triclinic C₁₇H₁₀N₅O₈S₄ [P-1]; rMS-RPBEl (remark: doubtful: it includes the strain energy of another functional's geometry); enthalpy of formation -0.04 eV atom⁻¹
rhombohedral Mn₂Ni₃ [R-3m]; MS-PBEl (remark: doubtful: it includes the strain energy of another functional's geometry); enthalpy of formation 0.14 eV atom⁻¹
trigonal NbTeSe [P-3m1]; vdW-DF-cx (remark: doubtful: it includes the strain energy of another functional's geometry); enthalpy of formation -0.62 eV atom⁻¹
hexagonal ScPO₄ [P6₂22]; MACE-MPA-0 (machine-learned potential); enthalpy of formation -3.00 eV atom⁻¹
Ba2ZnF6 [I4/mmm]; r2SCAN; enthalpy of formation -3.68 eV atom⁻¹
VTa5C6 [C2/m]; BEEF-vdW (remark: doubtful: it includes the strain energy of another functional's geometry); enthalpy of formation -0.59 eV atom⁻¹
Zr3Sn3Ta2N2 [Fmmm]; PBEsol; enthalpy of formation -0.20 eV atom⁻¹
CoPdZrSi2 [F222], F222 order; r2SCAN; enthalpy of formation -0.74 eV atom⁻¹